First-principles data

Q: What does ωB97X-D3(BJ) give for the transition state of the gas-phase protolysis Pt(MeCp)(CH3)2I + HI → Pt(MeCp)(CH3)I2 + CH4 (elementary reaction 2 of 2 in the spin-singlet route)?
A: The Pt-C distance (bond that the reaction breaks) is 2.69 Å, the Pt-C Mayer bond order (bond that the reaction breaks) is 0.29, the H-I distance (bond that the reaction breaks) is 3.07 Å, the H-I Mayer bond order (bond that the reaction breaks) is 0.00, the Pt-I distance (bond that the reaction forms) is 3.97 Å and the Pt-I Mayer bond order (bond that the reaction forms) is 0.20.

Q: What does ωB97X-D3(BJ) give for the reactant complex of the gas-phase ligand exchange Pt(CH3)2(cod) + Al(N(CH3)2)3 → Pt(N(CH3)2)(CH3)(cod) + Al(N(CH3)2)2(CH3) (singlet; cod: 1,5-cyclooctadiene)?
A: The Pt-C distance (bond that the reaction breaks) is 2.06 Å, the Pt-C Mayer bond order (bond that the reaction breaks) is 0.95, the Al-N distance (bond that the reaction breaks) is 1.79 Å, the Al-N Mayer bond order (bond that the reaction breaks) is 1.04, the Pt-N distance (bond that the reaction forms) is 4.05 Å and the Pt-N Mayer bond order (bond that the reaction forms) is 0.03.

Task: estimate the ωB97X-D3(BJ) result for the transition state of the gas-phase protolysis Pt(MeCp)(CH3)3 + CH3C(O)OH → Pt(CH3C(O)O)(CH3)3 + MeCpH (singlet path; MeCpH: 1-methylcyclopentadiene).
Answer: Pt-C distance (breaking bond) 2.38 Å, Pt-C Mayer bond order (breaking bond) 0.68, H-O distance (breaking bond) 1.24 Å, H-O Mayer bond order (breaking bond) 0.43, Pt-O distance (forming bond) 2.18 Å and Pt-O Mayer bond order (forming bond) 0.35

Task: estimate the ωB97X-D3(BJ) result for the gas-phase insertion Pt(CH3)2(cod) + SiHCl → Pt(SiHClCH3)(CH3)(cod) (cod: 1,5-cyclooctadiene).
Answer: Pt-C distance (broken bond, in the product) 3.49 Å, Pt-C Mayer bond order (broken bond, in the product) 0.00, Pt-Si distance (new bond in the product) 2.29 Å, Pt-Si Mayer bond order (new bond in the product) 0.93, Si-C distance (new bond in the product) 1.87 Å and Si-C Mayer bond order (new bond in the product) 1.12